First-principles data

## freestanding (001)-oriented HfO2 thin film 6 cation layers thick, cut from the ferroelectric orthorhombic Pca2_1 phase, polar c axis, 1 H2O adsorbed on each surface per 26 Å² cell, surfaces labeled by the as-cut polarization
r2SCAN+rVV10 results
remark: not checked against measurements; the film left that phase as it relaxed, and what it became depends on the search
⟨dM–O⟩ for μ_3-O at the negative polar surface: 2.11 Å
average net Bader charge of O with 3 cation neighbors at the P− surface: -1.33 e

## a Si dangling bond (backed by two C and one N) with added O near the interface of nitrided SiO2 on 4H-SiC(11-20), 0.7 Å into the 4H-SiC from interface 2
HISS results
remark: one site in one model; shallow levels aren't counted; a lower structure may be missing
most stable defect charge state at the valence-band edge of 4H-SiC: 0.00 e
equilibrium charge state at EF = EC in 4H-SiC: -1 e